Calculated properties

## single molybdenum adatom on Al(111) whose surface layer is a quarter Zn
RPBE results
remark: the same calculation in r2SCAN+rVV10 missed its lab check on metal adatoms; the adatom is metastable, as it's lower once it enters or rearranges the surface; the adatom is partly embedded, or the surface buckles under it; functionals disagree on its spin; the added element's arrangement is assumed
ΔE_ads from the free atom (negative = exothermic): -2.907 eV

## isolated Ag adatom on 2 ML of pseudomorphic Ag on Pt(111)
PBEsol results
remark: the same calculation in r2SCAN+rVV10 missed its lab check on metal adatoms; the added element's arrangement is assumed
ΔE_ads from the free atom (negative = exothermic): -2.395 eV